According to PBEsol, ordered AgIn0.5Ga0.5O2 (P2/c) (2/2 SL) has a calculated energy gap of 0.4 eV.